Simulation summary

DD-PBE0 on HSE06 geometries run on θ-alumina [C2/m, #12], defect pair of a substitutional hafnium impurity at the aluminum site and a substitutional magnesium impurity at the aluminum site, charge -1, spin 1/2, on the Al site with 6 O at a mean 1.93 Å and the Al site with 6 O at a mean 1.93 Å, about C1 symmetry, nucleus: Al with 6 O at 1.82 to 1.94 Å, 3.04 Å from the atom with the most spin (remark: the sign means little, as η is near 1) finished: ²⁷Al quadrupolar coupling constant = -3.14 MHz
HSE06 run on aluminum nitride, substitutional cobalt impurity at the aluminum site, charge +1, spin 5/2, about C3v symmetry, nucleus: Al with 4 N at 1.88 to 1.92 Å, 3.13 Å from the atom with the most spin, mean of 6 alike finished: ²⁷Al quadrupolar coupling constant = 3.89 MHz, EFG asymmetry parameter η = 0.63, spin-up minus spin-down electron count in the atom's Voronoi cell = 0.011 electrons, s-projected spin magnetization within the atom's PAW sphere = 0.001 electrons, Np↑ − Np↓ in the atom's PAW sphere = 0.004 electrons, integrated d spin density inside the atomic PAW sphere = 0.004 electrons